{"compound": "rhombohedral CuSr2Si", "space_group": "R3m", "method": "r²SCAN", "V/N [Å^3/atom]": 31.5}
{"compound": "tetragonal ordered MgSe0.5Te0.5", "space_group": "I-42d", "method": "PBEsol", "V/N [Å^3/atom]": 29.5}
{"compound": "tetragonal MoCoCaSrO6", "space_group": "I-4", "method": "r²SCAN", "V/N [Å^3/atom]": 11.9}
{"compound": "Nb2CoIr5", "space_group": "I4/mmm", "method": "r2SCAN+rVV10", "V/N [Å^3/atom]": 14.3}
{"compound": "tetragonal InPt2La2", "space_group": "P4/mbm", "method": "LDA", "V/N [Å^3/atom]": 23.3}
{"compound": "rhombohedral PdPt2Co", "space_group": "R-3m", "method": "PBEsol", "V/N [Å^3/atom]": 14.0}
{"compound": "monoclinic ordered In0.6Al0.4P0.6Sb0.4", "space_group": "Cm", "method": "r²SCAN", "V/N [Å^3/atom]": 27.1}
{"compound": "orthorhombic PbGe2Se3", "space_group": "Cmcm", "method": "r²SCAN", "V/N [Å^3/atom]": 25.0}
{"compound": "monoclinic GaAl2Ag4", "space_group": "Pm", "method": "r²SCAN", "V/N [Å^3/atom]": 16.7}
{"compound": "Ta3NbC4", "space_group": "Fmm2", "method": "PET-OMAD-S (machine-learned potential)", "V/N [Å^3/atom]": 11.3}
{"compound": "monoclinic Ag5Pt2", "space_group": "C2/m", "method": "PBEsol", "V/N [Å^3/atom]": 16.0}
{"compound": "tetragonal Ni2PdTi2", "space_group": "P4/mbm", "method": "r²SCAN", "V/N [Å^3/atom]": 13.5}
{"compound": "YAl3O6", "space_group": "C2/c", "method": "HSE06", "V/N [Å^3/atom]": 10.6}
{"compound": "orthorhombic MgGeAsP", "space_group": "I2_12_12_1", "method": "HSE06", "V/N [Å^3/atom]": 23.2}
{"compound": "monoclinic NiPt2Zr3", "space_group": "P2_1/m", "method": "MACE-MPA-0 (machine-learned potential)", "V/N [Å^3/atom]": 18.6}
{"compound": "tetragonal ULaAs2", "space_group": "P4/mmm", "method": "MS-PBEl", "V/N [Å^3/atom]": 26.8}
{"compound": "tetragonal Ni2RhIr", "space_group": "I-4m2", "method": "PBEsol", "V/N [Å^3/atom]": 12.1}
{"compound": "monoclinic CuNi2TeS5", "space_group": "Cm", "method": "HSE06+D3(BJ)", "V/N [Å^3/atom]": 15.7}
{"compound": "tetragonal ordered KNaSe0.5Te0.5", "space_group": "P4mm", "method": "PBEsol", "V/N [Å^3/atom]": 31.1}
{"compound": "monoclinic ordered LaIr2Si0.75Ge1.25", "space_group": "C2", "method": "PET-MAD-S 1.6 (machine-learned potential)", "V/N [Å^3/atom]": 18.2}
{"compound": "orthorhombic Cu2Fe3Ni3", "space_group": "Cmmm", "method": "HSE06", "V/N [Å^3/atom]": 11.9}
{"compound": "cubic AuPtCaSr", "space_group": "F-43m", "method": "LDA", "V/N [Å^3/atom]": 22.4}
{"compound": "Hf3N", "space_group": "R-3c", "method": "PET-OMAD-S (machine-learned potential)", "V/N [Å^3/atom]": 16.9}
{"compound": "monoclinic NiTi2As", "space_group": "P2_1/m", "method": "r²SCAN", "V/N [Å^3/atom]": 14.8}
{"compound": "monoclinic TiHf2C2", "space_group": "C2/m", "method": "PET-OMat-S (machine-learned potential)", "V/N [Å^3/atom]": 14.1}
{"compound": "tetragonal InBa2O4", "space_group": "I4/mmm", "method": "r²SCAN", "V/N [Å^3/atom]": 16.9}
{"compound": "monoclinic Pb3SnPd8Y2Mg2", "space_group": "Cm", "method": "PBEsol", "V/N [Å^3/atom]": 18.3}
{"compound": "NiPd2Fe", "space_group": "P4/mmm", "method": "EAM (force field)", "V/N [Å^3/atom]": 13.3}
{"compound": "monoclinic PtRhCo2V2", "space_group": "Pm", "method": "optPBE-vdW", "V/N [Å^3/atom]": 12.8}
{"compound": "orthorhombic ordered CdS0.6Se0.4", "space_group": "Imm2", "method": "PET-OMAD-S+D3(BJ) (machine-learned potential)", "V/N [Å^3/atom]": 25.3}
{"compound": "monoclinic Hg5CdS3Se3", "space_group": "Cm", "method": "PET-OMAD-S (machine-learned potential)", "V/N [Å^3/atom]": 26.9}
{"compound": "tetragonal SnCoLa5", "space_group": "P4/mmm", "method": "SevenNet-l3i5 (machine-learned potential)", "V/N [Å^3/atom]": 30.1}